Crystal; System; Functional; Remark; O-H bond distance [Å]; O–C(ads) bond length [Å]; H···O hydrogen-bond length (as donor) [Å]
α-cristobalite SiO2(101) surface with 4.9 single silanol groups per nm²; "surface O atom (bonded to H, and to C of the adsorbate; donating an H bond to O; 0.5 Å above the adsorbate-free surface's top heavy atom) beside reacted HNCO (turned into CH2NO2 (with OH from the slab, on Si)), adsorbed at an areal density of 0.61/nm²"; r2SCAN+rVV10; other products may be lower; 0.98; 1.33; 1.98